## C dangling bond (backed by three C) near the SiO<sub>2</sub>/diamond(111) interface, 0.9 Å into the diamond from interface 1
HISS results
remark: one site in one model; shallow levels aren't counted
stable charge with the Fermi level at the VBM of diamond: 1 e
stable charge with the Fermi level at the CBM of diamond: -1 e